HSE06 run on RbKC2O2 [Cmcm], -1.5% uniaxial strain along [010] finished: mean electron effective mass = 0.62 m_e
PBEsol run on alpha-quartz SiO2 [P3221], +1.5% shear strain between [0001] and [11-20] (remark: doubtful: the differences between the cells may be largely numerical noise or rounding) finished: mean electron effective mass = 0.50 m_e; vs measured: SiO2 (amorphous): electron mass 0.5 m_e (film, tunnelling effective mass, thermally grown thin oxide, Fowler-Nordheim tunnelling)
rVV10 run on C2H6Mg [P2_1/c], on the lattice of C2H6Zn finished: mean electron effective mass = 0.58 m_e
r2SCAN run on PbCd4S3Se2 [Imm2] finished: mean electron effective mass = 0.22 m_e
TASK run on Zr3Pt4As4 [I-42m], on the lattice of Zr3Pt4Sb4 finished: mean electron effective mass = 0.14 m_e
PBEsol run on Mg3HfSe2Br6 [P21/c] (remark: doubtful) finished: mean electron effective mass = 1.06 m_e
MN15-L run on Y2ScInO6 [R-3] finished: mean electron effective mass = 0.45 m_e
r²SCAN+rVV10 run on Sr2Ca2Bi2Se [I4/mmm] finished: mean electron effective mass = 0.10 m_e
HSE06 run on CrFCl2 [Immm] (remark: doubtful: the k-points may have missed a band edge, or a crossing of bands) finished: mean electron effective mass = 1.12 m_e
LDA run on Pb3ZnSeTe3 [P3m1] finished: mean electron effective mass = 0.34 m_e
PBEsol run on Tl2SnBr6 [Fm-3m] finished: mean electron effective mass = 0.24 m_e
r²SCAN+D4 run on ZnAs2Te [R3m], +0.5% biaxial strain in the (0001) plane (remark: doubtful) finished: mean electron effective mass = 0.23 m_e
SG4 run on CaSnTeO6 [P312], +3% uniaxial strain along [1-100] finished: mean electron effective mass = 0.41 m_e
mBJ run on BaCaZr2O6 [Amm2], on the lattice of BaCaTi2O6 finished: mean electron effective mass = 0.59 m_e
r²SCAN+D3(BJ) run on TiBr2I2 [Cmmm] (remark: doubtful) finished: mean electron effective mass = 0.59 m_e
r2SCAN run on In3Al2P3Sb2 [Imm2], +1% uniaxial strain along [100], other dimensions held finished: mean electron effective mass = 0.10 m_e
LMBJ run on SrMn2F6 [P-31m] (remark: doubtful) finished: mean electron effective mass = 6.83 m_e
rVV10 run on C10H14O4Pt [P-1], at 4 GPa (remark: doubtful) finished: mean electron effective mass = 2.47 m_e
HSE06 run on BaNiF6 [R-3m], +4.5% biaxial strain in the (0001) plane, other dimensions held (remark: doubtful) finished: mean electron effective mass = 2.38 m_e
GLLB-SC run on Ba3ZnAs2O [P4/mmm], at 0.5 GPa finished: mean electron effective mass = 0.47 m_e
TASK run on fcc Ar finished: mean electron effective mass = 0.62 m_e; vs measured: electron mass 0.45 m_e (solid, from Wannier series of methyl iodide impurity, impurity absorption spectra)
HSE06 run on α-Mg2C3, at 6 GPa finished: mean electron effective mass = 0.43 m_e
PBEsol run on CsKIn2F6 [R3] (remark: doubtful) finished: mean electron effective mass = 0.67 m_e
vdW-DF3-opt2 run on ordered KBr0.5I0.5 [P4/mmm] finished: mean electron effective mass = 0.34 m_e
PBEsol+D3(BJ) run on AgCd2GaS4 [Pmn2_1], -3.6% uniaxial strain along [001] finished: mean electron effective mass = 0.14 m_e
r2SCAN run on Ga4B3P7 [Imm2], on the lattice of Al4B3P7 finished: mean electron effective mass = 0.33 m_e
PBEsol run on GeSe2 [Fdd2], +3.6% shear strain between [100] and [010] finished: mean electron effective mass = 1.91 m_e
PBEsol run on KO [Cmce], -0.75% uniaxial strain along [100] finished: mean electron effective mass = 0.97 m_e
r²SCAN+D3(BJ) run on ScOI [C2/m] finished: mean electron effective mass = 1.57 m_e
TASK run on CoRh3As4S4 [R3] finished: mean electron effective mass = 0.55 m_e
HSE06 run on Ba2Cu2Cd2Te5 [P1], at 1 GPa finished: mean electron effective mass = 0.35 m_e
HSE06 run on K2HgSiTe4 [I-42m], +0.75% uniaxial strain along [001] finished: mean electron effective mass = 0.35 m_e